Computed values

RPBE//rev-vdW-DF2 predicts that the reaction Ir(EtCp)* + H* → Ir* + EtCpH* on Ir(100) (EtCpH: 1-ethylcyclopentadiene) (remark: this method puts whole depositions too far uphill) has a reaction energy with each species adsorbed separately of 1.27 eV.
rev-vdW-DF2 predicts that HCHO* → HCO* + H* on Ru(0001) already carrying 11.8 × 10¹⁴ F adatoms/cm² (1.02 nm² cell) (remark: not checked against measurements) has a reaction energy with each species adsorbed separately of 0.84 eV.
optB88-vdW//rev-vdW-DF2 predicts that the reaction Mo(N(CH3)2)4* → Mo(N(CH3)2)3* + N(CH3)2* on Si-terminated tetragonal MoSi2(112) (remark: this method puts whole depositions too far uphill) has a reaction energy with each species adsorbed separately of -2.32 eV.
r2SCAN+rVV10 gives the ligand transfer F* + GeCl4 → Cl* + GeFCl3, which hands Cl to a top Ga atom (originally bonded to 3 F and 2 O) on (010) surface of fluorinated β-Ga2O3, 11.6 F atoms/nm² (1.37 nm² cell) (remark: not checked against measurements; the ligand ends on another atom; the surface is metastable, as it has a lower form) a reaction energy from the strongest-bound state located to the separated products of 1.12 eV.
HSE06-D3(BJ)//r2SCAN+rVV10 predicts that the reaction PH2* + H* → PH* + H2(g) (elimination from an adsorbed fragment; the group's H leaves with the other site's H) at neighbouring atoms of two dimers in one row (Ge-PH2 and Ge-H) on otherwise H-covered Ge(001)-2×1 (2.56 nm² cell) (remark: not checked against measurements) has a reaction energy including product desorption, at the best site found of 1.44 eV.
rev-vdW-DF2 gives the reaction CH3CH(CH3)NCHCH3* → CH3CH(CH3)NCCH3* + H* on Al-terminated Ni2Al3(10-11) (remark: not checked against measurements) a reaction energy with each species adsorbed separately of 0.04 eV.
r2SCAN+rVV10//rev-vdW-DF2 gives the reaction Ni(CO)2* → Ni(CO)* + CO* on Si-terminated NiSi2(111) precovered with 15.6 Ni per nm² (1.15 nm² cell) (remark: this method puts whole depositions too far uphill) a reaction energy with each species adsorbed separately of 0.15 eV.
rev-vdW-DF2 gives H atom transfer from adsorbed CH3C(CH3)NH to the Al-terminated NiAl(100) surface, leaving CH3C(CH3)N* (remark: not checked against measurements) a reaction energy with each species adsorbed separately of -0.13 eV.
rev-vdW-DF2 predicts that the elementary step ZrCl4(ads) + AlH2(ads) → AlH2Cl(ads) + ZrCl3(ads) on Al-terminated D0_23 ZrAl3(110) (remark: this method puts whole depositions too far uphill) has a reaction energy with each species adsorbed separately of 0.33 eV.
optB88-vdW//rev-vdW-DF2 predicts that CH3OH(ads) → CH3O(ads) + H(ads) on Mo(110) at a N(CH3)2 precoverage of 4.5 nm⁻² (1.12 nm² cell) (remark: not checked against measurements; the layer rearranges into a higher form than its reference, and a lower one may exist) has a reaction energy with each species adsorbed separately of -1.69 eV.
r2SCAN on r2SCAN+rVV10 geometries gives the reaction Si-Si + HCl → Si-Cl + H-Si of one molecule with one Si-Si bond in hydrogenated amorphous silicon, with 10% H (modelled as H12Si108) (at one 2.41 Å bond picked as typical, with the attacked Si bonded to 4 Si, and the leaving Si to 4 Si at angles of 90°, 107° and 118° to the bond) (remark: the same calculation in r2SCAN+rVV10 missed its lab check on reaction energies; a learned potential made the glass; some cells of the glass have a lower form) an energy of the product minus that of the free molecule plus the empty glass of -0.28 eV.
optB88-vdW//rev-vdW-DF2 predicts that the reaction N2O* → NO* + N* on Rh(111) precovered with 3.0 CH2CHCH2 per nm² (1.01 nm² cell) (remark: not checked against measurements) has a reaction energy with each species adsorbed separately of -1.68 eV.
RPBE//r2SCAN+rVV10 gives the etch step (*C)3CH + Br(g) → (*C)3C• + HBr(g) (Br• taking H) on diamond(111), with one H on each top C atom (0.88 nm² cell) (remark: not checked against measurements; without the halogen atom's spin-orbit coupling) a ΔE_rxn (separated reactants → separated products) of 0.34 eV.
optB88-vdW//rev-vdW-DF2 predicts that the reaction Pt(CH3)2(cod)* + O* → Pt(cyclo[CH2CH2CHCHCH2CHCHCH])(CH3)2* + OH* on Pt(111) (cod: 1,5-cyclooctadiene) (remark: this method puts whole depositions too far uphill; an adsorbate's ring lies on the surface, and has nearly left its metal) has a reaction energy with each species adsorbed separately of -0.37 eV.
optB88-vdW//rev-vdW-DF2 predicts that the reaction CH3I* → CH3* + I* on Si-terminated ZrSi2(021) (axes c < a < b) (remark: not checked against measurements) has a reaction energy with each species adsorbed separately of -2.12 eV.
rev-vdW-DF2//r2SCAN+rVV10 predicts that the etch step *GeF + HF(g) → *GeF-F + H (on 1 O) (HF splitting its H-F bond; once the site has reacted with 1 HF) on GeO2(110) (rutile, P4_2/mnm, clean surface) (1.07 nm² cell) (remark: not checked against measurements; other bonds change too; sensitive to the slab's thickness) has a ΔE_rxn from isolated reactants to product of 0.05 eV.
rev-vdW-DF2 predicts that the reaction CH2CCHN* → CH2CCN* + H* on Al/Cu-terminated θ-CuAl2(101) (remark: not checked against measurements; the surface itself rearranges) has a reaction energy with each species adsorbed separately of 0.74 eV.
optB88-vdW//rev-vdW-DF2 predicts that the reaction Hf(CH3NCH2)(N(CH3)2)2(Cp)* → Hf(N(CH3)2)2(Cp)* + CH3NCH2* on Si-terminated HfSi(210) (axes b < c < a) (remark: this method puts whole depositions too far uphill) has a reaction energy with each species adsorbed separately of -0.80 eV.
RPBE//r2SCAN+rVV10 gives the ligand transfer F* + SiHCl(CH3)2 → H* + SiFCl(CH3)2, which hands H to a top Li atom (originally bonded to 5 F) on LiF(100) (1.18 nm² cell) (remark: not checked against measurements; a surface atom is also pulled from its site) a ΔE_rxn (separated reactants → adsorbed products, before desorption) of 2.79 eV.
RPBE//rev-vdW-DF2 predicts that the splitting of H2* into 2 H* on Al-terminated RuAl(100) with I precoverage of 5.6 per nm² (1.07 nm² cell) (remark: not checked against measurements; a stray imaginary mode, so a lower structure may lie near) has a reaction energy with each species adsorbed separately of -0.12 eV.
rev-vdW-DF2 on r2SCAN+rVV10 geometries predicts that the reaction Si-O + CH3OH → Si-OCH3 + H-O of one molecule with one Si-O bond in Si22C22O33H66 model of organosilicate glass (SiCOH) with a methyl-to-silicon ratio of 1 (at one 1.62 Å bond picked as typical, with the attacked Si bonded to 3 O and 1 C, and the leaving O to 2 Si at an angle of 132° to the bond) (remark: the same calculation in r2SCAN+rVV10 missed its lab check on reaction energies; the glass is a bond-switching model) has an energy of the product minus that of the free molecule plus the empty glass of 0.31 eV.
HSE06-D3(BJ)//r2SCAN+rVV10 with a CCSD(T) cluster correction predicts that the etch step (*Si)2(*SiH)Si• + Br2(g) → (*Si)2(*SiH)SiBr + Br(g) (the dangling bond taking Br from Br2) on H/Si(100)-(2×1) with H-Si-Si-H dimers (1.18 nm² cell) (remark: not checked against measurements; without the halogen atom's spin-orbit coupling) has a ΔE (separated reactants → separated products) of -1.65 eV.
r2SCAN+rVV10 gives the ligand transfer O* + GeF4 → O-GeF3* + F*, which hands F to a top Hf atom (originally bonded to 6 O) on uncovered monoclinic HfO2 (-111) (1.31 nm² cell) (remark: not checked against measurements; the ligand ends on another atom) a ΔE (separated reactants → product, best site) of -3.27 eV.
r2SCAN+rVV10//rev-vdW-DF2 gives the reaction SiH3CH3* → CH3* + SiH3* on Si-terminated C54-TiSi2(111) precovered with 8.8 Si per nm² (1.36 nm² cell) (remark: not checked against measurements) a reaction energy with each species adsorbed separately of -0.77 eV.